Simulation summary

PBEsol on HSE06 geometries run on monoclinic HfO2 (space group P21/c), Si on Hf's site next to interstitial O, charge -1, spin 1/2, about C1 symmetry (remark: this charge is never the stable one) finished: net spin magnetization summed over all Hf sites = 0.00 electrons, net spin magnetization summed over all O sites = 0.99 electrons, net spin magnetization summed over all Si sites = 0.01 electrons
ωB97M-V//ωB97X-D3(BJ) run on the gas-phase dissociative electron attachment e⁻ + BMe2(iPr) → BMe(iPr)⁻ + CH3 (remark: not checked against measurements) finished: thermodynamic threshold energy at 0 K = 4.33 eV
DFT-HSE06 run on relaxed-Si₀.₇₅Ge₀.₂₅(001)/SiO₂ heterostructure, Si atom (bonded to 1 O at 1.68 Å, 2 Ge at 2.38 to 2.41 Å and 1 Si at 2.42 Å; 1.3 Å into the Si0.75Ge0.25 from the interface) in a stack (remark: one small model of the interface; the alloy is an ordered stand-in) finished: q_Si (IAO, ground state) = 0.59 e
DFT-r2SCAN run on a-InGaZnO₄ (low density, 4.75 g/cc), In atom (bonded to 3 O and 1 H; to 4 O without the defect; 1.87 Å from the defect) at an O vacancy holding one H (charge +1; as H on metal; the missing O was bonded to 2 In and 1 Ga; nearest metals Ga at 1.9 Å, In at 2.4 Å, In at 2.9 Å, Zn at 3.3 Å and Zn at 4.0 Å) (remark: not checked against measurements; a learned potential made the glass; without the cell's charged background, about 0.2 eV higher per unit of positive charge; with the core hole its sign may differ) finished: In 1s binding energy shift in the initial-state approximation, relative to the In mean in the pristine film = 0.83 eV, initial-state In 1s core-level binding energy shift relative to the same atom in the defect-free structure = 0.47 eV